Task: estimate the GGA-PBEsol result for Ge1 Li1 Ni1 Ru1 (Pnma).
Answer: net moment 0.0 μB/atom

Task: estimate the r²SCAN result for Ag3 Li1 Te2 (Pc).
Answer: net moment 0.0 μB/atom

Q: What does r²SCAN+rVV10 give for magnesium cyanamide (MgCN₂) (I4̄2d)?
A: The net moment is 0.0 μB/atom.

Task: estimate the r²SCAN+D4 result for Au1 P1 Si1 (Cc).
Answer: net moment 0.0 μB/atom

Q: What does r²SCAN give for Mo1 Ti2 (P6/mmm)?
A: The net moment is 0.0 μB/atom.

Task: estimate the r²SCAN result for half-Heusler ScRhTe.
Answer: net moment 0.0 μB/atom

Task: estimate the r²SCAN result for As4 Cu2 Sr1 (I4/mmm).
Answer: net moment 0.0 μB/atom

Q: What does r²SCAN give for Cl1 Ga1 Te1 (Pnnm)?
A: The net moment is 0.0 μB/atom.

Task: estimate the r²SCAN result for Ag1 Pb1 (P6̄m2).
Answer: net moment 0.0 μB/atom

Task: estimate the r²SCAN result for Ge1 Nb12 Sb2 Sn1 (Fm3̄).
Answer: net moment 0.0 μB/atom

Q: What does r²SCAN give for H2 In1 La1 Yb1 (I4mm)?
A: The net moment is 0.0 μB/atom.

Task: estimate the r²SCAN+rVV10 result for B1 Na1 O7 P2 (P2₁/c).
Answer: net moment 0.0 μB/atom